Computed values

a freestanding (100)-oriented HfO2 thin film 6 cation layers thick, cut from the ferroelectric orthorhombic Pca2_1 phase (polar c axis, +3% in-plane biaxial strain, unpassivated) was studied in r²SCAN+rVV10 (remark: not checked against measurements), where its excess energy of the equally strained parent bulk over the zero-strain bulk monoclinic polymorph (P21/c) equals 131.0 meV per cation. a free-standing (111) film of 5 cation layers cut from cubic P-43m ZrO2 (at -3% biaxial strain, bare, held to its symmetry) was studied in one-shot HSE06 on r²SCAN+rVV10 orbitals and geometries (remark: not checked against measurements), where its excess energy of the equally strained parent bulk over the zero-strain bulk monoclinic polymorph (P21/c) equals 169.4 meV per cation. Within LDA on r²SCAN+rVV10 geometries, a free-standing (010) slab of antipolar orthorhombic (Pbca) Hf0.5Zr0.5O2 with 6 cation layers (clean film at a biaxial strain of +3%, Hf planes alternating with Zr planes, indexed to a 10.0 × 5.2 × 5.1 Å bulk cell) (remark: not checked against measurements) is found to have an excess energy of the equally strained parent bulk over the zero-strain bulk monoclinic polymorph (P21/c) of 145.2 meV per cation.